a C vacancy near the interface of SiO2 on 4H-SiC(1-100), 2.0 Å into the 4H-SiC from interface 1, at a site bonded to 4 Si; r2SCAN meta-GGA (remark: one site in one model; the same calculation in HSE06 missed its lab check); 0/-2 CTL referenced to the 4H-SiC VBM: 2.48 eV